Computed values

At the ωB97X-D3(BJ) level, the TS of the protolysis W(CH₃)₆(g) + N₂H₄(g) → W(NH₂NH)(CH₃)₅(g) + CH₄(g) (singlet path) shows an interatomic distance R(W-C) of the cleaving bond of 2.42 Å, a MBO of the breaking W–C bond of 0.71, an interatomic distance R(H-N) of the cleaving bond of 1.22 Å, a MBO of the breaking H–N bond of 0.46, a r_W–N (forming bond) of 2.25 Å and a Mayer bond order of the incipient W···N bond of 1.03. According to ωB97X-D3(BJ), the reactant complex (RC) for the ligand-exchange reaction WH(CH₃)₅ + AlH₃ → WH₂(CH₃)₄ + AlH₂(CH₃) in the gas phase (singlet) has a W-C bond length (bond that breaks during the reaction) of 2.21 Å, a MBO(W–C) for the bond broken during the reaction of 1.02, an Al-H bond length (bond that breaks during the reaction) of 1.71 Å, a MBO(Al–H) for the bond broken during the reaction of 0.40, a W–H distance (bond formed in the reaction) of 1.83 Å and a tungsten-hydrogen bond order from Mayer analysis for the bond that the reaction forms of 0.52. According to ωB97X-D3(BJ), the transition state of the gas-phase ligand exchange W(CH3)6 + GeH4 → WH(CH3)5 + GeH3CH3 (singlet path) has an interatomic distance R(W-C) of the cleaving bond of 2.52 Å, a MBO of the breaking W–C bond of 0.43, an interatomic distance R(Ge-H) of the cleaving bond of 1.89 Å, a MBO of the breaking Ge–H bond of 0.19, a r_W–H (forming bond) of 1.71 Å and a Mayer bond order of the incipient W···H bond of 0.68.